Simulation summary

Formula & Symmetry & Case & Method & Remark & Result \\
\hline
orthorhombic HZO & Cmmm, #65 & aluminum at the zirconium position & r2SCAN with HSE06 band edges & - & number of unpaired electrons (q = +1) 0.00; number of unpaired electrons (q = 0) 1; number of unpaired electrons (q = -1) 0.00 \\
monoclinic InZnAgTe$_{3}$ & Cm, #8 & vacancy on the indium sublattice & r2SCAN+rVV10 with HSE06 band edges & further charges may be stable & number of unpaired electrons (q = -1) 0.00; number of unpaired electrons (q = -2) 1; number of unpaired electrons (q = -3) 0.00 \\
monoclinic Y$_{2}$OS$_{2}$ & P2$_{1}$/c, #14 & yttrium self-interstitial & r2SCAN with HSE06 band edges & further charges may be stable & number of unpaired electrons (q = +3) 0.00; number of unpaired electrons (q = +2) 1 \\
cubic Cu$_{3}$La$_{3}$Sb$_{4}$ & I$\bar{4}$3d, #220 & vacancy on the lanthanum sublattice & r2SCAN with HSE06 band edges & - & number of unpaired electrons (q = 0) 1; number of unpaired electrons (q = -1) 0.00; number of unpaired electrons (q = -2) 1; number of unpaired electrons (q = -3) 0.00 \\